Computed values

Q: What does RPBE on r2SCAN geometries give for one impact of a neutral 25 eV Kr atom on monolayer of WSe2 (incident along the normal, aimed at a point 0.1 Å from the highest W atom, on a line that passes 1.84 Å from Se at the top and 1.87 Å from Se at the top, slab at 0 K, at the moment of the greatest force on the projectile) (remark: not checked against measurements; one trajectory, not a mean)?
A: The potential energy relative to the slab at rest and the projectile at infinity is 15.04 eV.

Task: estimate the rev-vdW-DF2 result for the reaction Ir(EtCp)(cod)* → Ir(cyclo[C(CHCH3)CHCHCHCH])(cod)* + H* on Ir(211) precovered with 7.7 CO per nm² (1.82 nm² cell, cod: 1,5-cyclooctadiene) (remark: this method missed its lab check on clean surfaces' barriers).
Answer: energy barrier for the surface reaction from the adsorbed initial state 0.61 eV

Q: What does transition-state theory on PBEsol give for a single Mg adatom at a close-packed step on vicinal V(110) (remark: the same calculation in r2SCAN+rVV10 missed its lab check on barriers; the search for paths was incomplete; a saddle lies slightly off the traced path)?
A: The ledge-diffusion hop rate per path along the step bottom at 25 °C is 8.5e+10 s⁻¹.

Task: estimate the binary-encounter-Bethe (BEB) theory on G0W0 levels//ωB97X-D3(BJ) result for gaseous Ir(SiH3) (name: (silyl)iridium) (remark: not checked against measurements).
Answer: maximum total electron ionization cross section σ_max 13.0 Å² and electron energy at the ionization cross section maximum 60 eV

Task: estimate the optB88-vdW on rev-vdW-DF2 geometries result for an ordered monolayer of the alcohol C18H38O (R-OH → RO* + ½ H2, R = octadecyl) on pristine RuAl(110) (packing density 3.99 molecules/nm², 1 per supercell) (remark: this kind of calculation missed its lab check; r2SCAN+rVV10's magnetism here may be an artefact; such changes were mostly too negative; noisy by about 0.05 eV).
Answer: work function shift ΔΦ on coating -1.90 eV

Q: What does r2SCAN on r2SCAN+rVV10 geometries give for the reaction Zn-O + CH3OH → Zn-OCH3 + H-O of one molecule with one Zn-O bond in amorphous InGaZnO4 network (local environment of one typical 1.95 Å bond: 4 O around the attacked Zn, 2 Zn and 2 In around the departing O, with angles of 93°, 93° and 127° to the bond at the latter) (remark: the same calculation in r2SCAN+rVV10 missed its lab check on reaction energies; a learned potential made the glass; other bonds change too; the search is unsure in glasses with a metal; the molecule falls apart with no barrier; the attacked bond doesn't fully break; includes a lasting rearrangement of the glass)?
A: The E(product) − E(empty glass) − E(free molecule) is 2.96 eV.

Q: What does HSE06 give for the Se-vacancy pair (SeAs–VGa) in ZB GaAs (charge 0, spin 1, about Cs symmetry, nucleus: Ga with 4 As at 2.46 to 2.48 Å, 4.52 Å from the atom with the most spin, mean of 2 alike) (remark: the ground state is unsure; the isotropic part lacks core polarization)?
A: The ⁶⁹Ga A-tensor eigenvalue of least magnitude is 12.4 MHz, the ⁶⁹Ga A-tensor eigenvalue of intermediate magnitude is 13.3 MHz and the ⁶⁹Ga principal hyperfine coupling constant (largest in magnitude) is 27.1 MHz.

Q: What does r2SCAN with half a core hole give for an O atom (neighbours Zn at 1.94 Å (which has 4 O), In at 2.11 Å (6 O), In at 2.15 Å (5 O)) in amorphous In-Zn mixed oxide with a molar In-to-Zn ratio of 2:1 (no defects, quench #3, broadening = 1 eV, energy calibrated to expt. ZnO peak) (remark: such values missed their lab check; a learned potential made the glass)?
A: The O K-edge absorption threshold (taken at a cross-section of 0.25 Mb) is 530.83 eV, the normalized first moment of the O K-edge XAS spectrum over 528–548 eV is 538.33 eV, the energy of the 1st of 2 peaks in the oxygen K-edge X-ray absorption spectrum is 533.3 eV and the O K-edge NEXAFS peak energy (2nd peak out of 2) is 537.6 eV.

Task: estimate the HSE06 result for a near-interfacial O vacancy in the am-Al2O3/ZnO(11-20) heterostructure (5.5 Å inside the ZnO layer from interface no. 1, 4-fold Zn coordination) (remark: one site in one model; a metastable level; this method missed its lab check).
Answer: defect level above the ZnO VBM for a change of charge from +2 to +1 with atoms frozen in the initial-state geometry 2.77 eV, reorganization energy in the final charge state, q = +2 → +1 0.88 eV, defect level above the ZnO VBM for a change of charge from +1 to +2 with atoms frozen in the initial-state geometry 0.60 eV, reorganization energy in the final charge state, q = +1 → +2 1.29 eV and configuration-coordinate difference ΔQ between the +2 and +1 charge states 6.4 amu^½ Å

Q: What does optB86b-vdW give for a bilayer of α-In2Se3-type In2S3 (fourfold side up) on α-In2Se3-type In2S3 (fourfold side down) midway between AbBcA BaCcB and AbBcA CbAaC stacking (under a normal load of 1 GPa, stacking sequence read from the bottom, uppercase = anion) (remark: not checked against measurements; a layer's own planes slip at some shifts, so it may keep its form only by symmetry)?
A: The energy (enthalpy) relative to AbBcA BaCcB stacking is 33.87 meV per unit cell and the van der Waals gap (distance between facing atomic planes) is 2.874 Å.

Task: estimate the PBEsol on HSE06 geometries result for the In-Cr pair (In_Si–Cr_i) in diamond cubic Si (Fd-3m) (charge 0, spin 5/2, about C3v symmetry, nucleus: Cr with 9 Si at 2.50 to 2.81 Å and 1 In at 2.64 Å, part of the defect and with the most spin).
Answer: integrated spin magnetization in the atom's Voronoi volume 3.290 electrons

Task: estimate the DD-r2SCAN result for the Nb-Si pair (NbHf–SiHf) in baddeleyite-type HfO2 (energetically preferred configuration in each charge state) (remark: the supercell may bias an open shell's anisotropy; not checked against measurements).
Answer: dE_f/dε_∥ ((001) biaxial strain, tension positive, charge state -1, E_F = E_VBM) 223 meV/% and formation energy change per unit tensile strain under [100] uniaxial stress, q = -1, E_F at the valence band maximum -17 meV/%

Q: What does PBEsol give for substitutional V on the Nb site at the 1/2⟨111⟩ edge dislocation in cubic Nb (Im-3m) (1/2⟨111⟩(110) slip system, dislocation line along ⟨112⟩, one defect every 8.0 Å along the dislocation) (remark: the same calculation in r2SCAN missed its lab check in other metals)?
A: The binding energy to the dislocation (positive = attractive) is 0.48 eV.

Q: What does r2SCAN give for a Ga atom (bonded to 4 O; 2.54 Å from the defect) at an O vacancy (charge +2; the missing O was bonded to 2 Ga and 1 Zn; nearest metals Ga at 2.1 Å, Zn at 2.1 Å, Ga at 2.5 Å, Zn at 2.8 Å and Ga at 3.1 Å) in amorphous Ga-Zn mixed oxide with a molar Ga-to-Zn ratio of 2:1 (remark: not checked against measurements; a learned potential made the glass; includes a lasting rearrangement of the glass; without the cell's charged background, about 0.2 eV higher per unit of positive charge; with the core hole its sign may differ)?
A: The initial-state Ga 1s core-level binding energy shift relative to the Ga average in the defect-free film is 0.15 eV and the initial-state Ga 1s core-level binding energy shift relative to the same atom in the defect-free structure is -0.19 eV.

Task: estimate the binary-encounter-Bethe (BEB) theory on G0W0 levels//ωB97X-D3(BJ) result for gaseous HfF(OH)3 (name: fluorotrihydroxohafnium) (remark: not checked against measurements).
Answer: total electron impact ionisation cross-section at 12 eV 0.0179 Å², total electron impact ionisation cross-section at 15 eV 1.00 Å², total electron impact ionisation cross-section at 20 eV 3.25 Å², total electron impact ionisation cross-section at 30 eV 6.61 Å², total electron impact ionisation cross-section at 50 eV 9.92 Å² and total electron impact ionisation cross-section at 70 eV 11.1 Å²

Task: estimate the r2SCAN result for a Ga atom (bonded to 5 O; 3.16 Å from the defect) at interstitial H (charge -1; as H on metal; nearest metals Ga at 1.6 Å, Zn at 2.4 Å, Ga at 2.8 Å, Zn at 2.9 Å and Ga at 3.0 Å) in a-In–Ga–Zn–O with cation ratio In:Ga:Zn = 1:4:1 (remark: such values missed their lab check; a learned potential made the glass; usually not the lowest form at this charge).
Answer: C_Q (e²qQ/h) of ⁷¹Ga -18.8 MHz and asymmetry parameter η of the electric field gradient tensor 0.37

Task: estimate the r2SCAN on HSE06 geometries result for the C-Sr pair (CO–SrHf) in HfZrO4 (Pc) (polar orthorhombic phase, Hf and Zr in alternate (001) planes, charge +1, spin 1/2, on the O site with 2 Hf and 2 Zr at a mean 2.19 Å, about C1 symmetry, nucleus: O with 1 Hf at 2.06 Å, 2 Zr at 2.11 to 2.26 Å and 1 Sr at 2.45 Å, 2.78 Å from the atom with the most spin) (remark: this charge is never the stable one; the sign means little, as η is near 1).
Answer: ¹⁷O NQCC 1.51 MHz

Task: estimate the PBEsol result for cubic CoFe (Pm-3m) (shear plane (110), shear direction [001], remaining stresses zero).
Answer: cell magnetic moment M_tot (2 atoms, 17.5% shear strain) 4.48 Bohr magnetons

Task: estimate the r2SCAN result for a Zn atom (bonded to 4 O; 3.73 Å from the defect) at an O vacancy (charge 0; the missing O was bonded to 1 In and 3 Zn; nearest metals In at 2.1 Å, Zn at 2.2 Å, Zn at 2.5 Å, Zn at 2.7 Å and Zn at 3.1 Å) in amorphous In-Zn mixed oxide with a molar In-to-Zn ratio of 1:5 (remark: such values missed their lab check; a learned potential made the glass; it may ionize in a larger cell).
Answer: nuclear quadrupole coupling constant C_Q of ⁶⁷Zn 26.4 MHz and asymmetry parameter η of the electric field gradient tensor 0.41

Q: What does r2SCAN + defect scattering theory give for the O-vacancy pair (O_i–Va_Al) in tetragonal Al3Nb (I4/mmm) (vacancy at the 2b Wyckoff position of Al, Strukturbericht D0_22) (remark: not checked against measurements; only the initial slope, as a whole at.% may add far less)?
A: The direction-averaged residual resistivity per atomic percent in the dilute limit is 583 μΩ cm per at.%, the a-axis residual resistivity per atomic percent in the dilute limit is 581 μΩ cm per at.% and the residual resistivity increase per at.% of defects along [001], dilute limit is 588 μΩ cm per at.%.

Q: What does RPBE give for diffusion of silicon along the Σ3 (111)[1-10] symmetrical tilt grain boundary in body-centered cubic molybdenum (remark: the same calculation in r2SCAN missed its lab check)?
A: The relative energy of substitutional Si, referenced to the most stable Si state there is 0.00 eV and the excess energy of interstitial or interstitialcy Si over the most favorable Si state there is 0.12 eV.

Q: What does B2GP-PLYP-D3(BJ)//ωB97X-D3(BJ) give for the gas-phase ion-pair formation e⁻ + Zr(SiMe3)(OMe)3 → Zr(OMe)3⁺ + SiMe3⁻ + e⁻ (remark: not checked against measurements)?
A: The 0 K thermochemical threshold energy is 7.65 eV.

Q: What does r2SCAN give for an O atom (of a hydroxyl; neighbours Ga at 1.91 Å (which has 4 O), Zn at 2.03 Å (4 O), Zn at 2.12 Å (4 O); H at 1.027 Å; 1.03 Å from the defect) at interstitial H (charge -1; as a hydroxyl; nearest metals Zn at 2.5 Å, Ga at 2.5 Å, Zn at 2.5 Å, Ga at 2.6 Å and Ga at 3.0 Å) in amorphous Ga-Zn mixed oxide with a molar Ga-to-Zn ratio of 1:1 (remark: such values missed their lab check; a learned potential made the glass; metals trap two of the electrons; includes a lasting rearrangement of the glass)?
A: The C_Q(¹⁷O) is -3.81 MHz and the asymmetry parameter η of the electric field gradient tensor is 0.36.

Task: estimate the r2SCAN result for an O atom (bonded to 2 In and 1 Ga; 2.54 Å from the defect) at interstitial H (charge +1; as a hydroxyl; nearest metals In at 2.6 Å, Ga at 2.6 Å, Ga at 2.7 Å, In at 2.9 Å and In at 2.9 Å) in amorphous In-Ga mixed oxide with a molar In-to-Ga ratio of 3:1 (remark: not checked against measurements; a learned potential made the glass; without the cell's charged background, about 0.2 eV higher per unit of positive charge; with the core hole its sign may differ).
Answer: initial-state O 1s core-level binding energy shift relative to the O average in the defect-free film -0.19 eV and initial-state O 1s core-level binding energy shift relative to the same atom in the defect-free structure 0.30 eV

Q: What does G0W0@ωB97X-D3(BJ)//ωB97X-D3(BJ) give for gaseous AlMe(NEtMe) (name: (ethylmethylamido)(methyl)aluminium) (remark: not checked against measurements)?
A: The ionisation energy of occupied level 13, counted from the highest, degenerate levels grouped is 19.3 eV, the ionisation energy of occupied level 14, counted from the highest, degenerate levels grouped is 21.6 eV, the ionisation energy of occupied level 15, counted from the highest, degenerate levels grouped is 21.9 eV, the ionisation energy of occupied level 16, counted from the highest, degenerate levels grouped is 23.8 eV and the ionisation energy of occupied level 17, counted from the highest, degenerate levels grouped is 27.2 eV.

Task: estimate the G0W0@ωB97X-D3(BJ)//ωB97X-D3(BJ) result for gaseous IrO (name: iridium monoxide) (remark: not checked against measurements; a ground state's spin is unsure).
Answer: ionisation energy of occupied level 1, counted from the highest, degenerate levels grouped 8.6 eV, ionisation energy of occupied level 2, counted from the highest, degenerate levels grouped 9.3 eV, ionisation energy of occupied level 3, counted from the highest, degenerate levels grouped 9.5 eV, ionisation energy of occupied level 4, counted from the highest, degenerate levels grouped 10.1 eV, ionisation energy of occupied level 5, counted from the highest, degenerate levels grouped 12.4 eV and ionisation energy of occupied level 6, counted from the highest, degenerate levels grouped 13.7 eV

Task: estimate the r2SCAN result for diffusion of the Ti self-interstitial along the Σ13 (510)[001] symmetric tilt grain boundary in rock-salt TiN (remark: not checked against measurements).
Answer: migration energy along [001] 0.83 eV

Q: What does HSE06 give for Ir on Zn's site in wurtzite ZnO (P63mc) (charge 0, spin 3/2, about C3v symmetry, nucleus: O with 4 Zn at 1.96 to 1.98 Å, 5.02 Å from the atom with the most spin, mean of 6 alike)?
A: The ¹⁷O HFC principal value A_ii (lowest in magnitude) is -0.86 MHz, the oxygen-17 hyperfine interaction tensor eigenvalue with the middle absolute value is -0.88 MHz, the oxygen-17 hyperfine interaction tensor eigenvalue farthest from zero is -1.42 MHz and the core-polarization contribution to the ¹⁷O isotropic hyperfine coupling constant is 0.07 MHz.

Task: estimate the HSE06-D3(BJ)//r2SCAN+rVV10 result for the reaction La(CF3COO)2* + F* → La vacancy + LaF(CF3COO)2(g) at a top La atom (originally bonded to 9 F) on LaF3(0001) (surface area of 1.33 nm² per cell) (remark: not checked against measurements).
Answer: energy required for desorption of the etch product 6.03 eV

Task: estimate the PBEsol on HSE06 geometries result for a Ca-on-Si substitution (CaSi) in 4H-SiC (4H polytype, charge +1, spin 3/2, on the quasi-cubic site of Si, about Cs symmetry, nucleus: Si with 4 C at 1.83 to 1.89 Å, 3.85 Å from the atom with the most spin, mean of 4 alike) (remark: a state with opposed spins is lower; the ground state is unsure; the isotropic part lacks core polarization).
Answer: isotropic HFCC of ²⁹Si 5.18 MHz and ²⁹Si anisotropic HFCC A_aniso (A∥ = A_iso + 2A_aniso) -0.25 MHz

Task: estimate the r2SCAN+rVV10//rev-vdW-DF2 result for the reaction Al(CH3CH(CH2)CH3)(Me-amd)* → Al(Me-amd)* + CH3CH(CH2)CH3* on Al/Cu-terminated η2-CuAl(001) (axes b < c < a) (Me-amd: N,N'-dimethylacetamidinate) (remark: the same calculation in rev-vdW-DF2 missed its lab check; a much lower path may exist).
Answer: energy barrier for the surface reaction from the adsorbed initial state 1.68 eV

Task: estimate the RPBE at r2SCAN's lattice result for the Al-Si pair (AlGa–SiGa) in wurtzite GaN (P6_3mc) (charge +1, Cs symmetry, local vibrational mode: the highest of 9 found about its light atoms, mainly a stretch of N-Si) (remark: further local modes may be missing; may lie within the host's longitudinal optical band).
Answer: vibrational frequency in the harmonic approximation 776 cm-1